Within r2SCAN, tungsten carbide (WC) (P-6m2, #187) (WC-type structure, in tension along [2-1-10], other stresses relaxed) is found to have a distance between the W-C neighbours that the load stretches most (at 0% tensile strain) of 2.199 Å, a distance between the W-C neighbours that the load stretches most (at 1% tensile strain) of 2.205 Å, a distance between the W-C neighbours that the load stretches most (at 2.5% tensile strain) of 2.215 Å, a distance between the W-C neighbours that the load stretches most (at 5% tensile strain) of 2.231 Å, a distance between the W-C neighbours that the load stretches most (at 7.5% tensile strain) of 2.250 Å and a distance between the W-C neighbours that the load stretches most (at 10% tensile strain) of 2.270 Å.